Simulation summary

compound  case  theory  remark  Fermi level above the amorphous InGaZnO4 VBM at which charge states +1 and 0 have equal formation energy [eV]
In substituting for Hf near the a-HfO2/a-InGaZnO4 interface  distance to interface 1 = 0.4 Å, in a-HfO2, O coordination number 6  HISS  one site in one model; a metastable level in HSE06; includes a wider rearrangement of the stack; involves a charge at which the stack's own anions bond to each other; not converged with the cell's size; the same calculation in HSE06 missed its lab check  2.61